PBE0@PBE run on NaBiHf₂O₆ in P4/mmm, #123, at 5 gigapascals finished: theoretical band-gap energy = 4.29 eV
DFT-PBEsol run on HfMoTe₄, free-standing 2D crystal, +0.8% equibiaxial in-plane strain finished: theoretical band-gap energy = 0.00 eV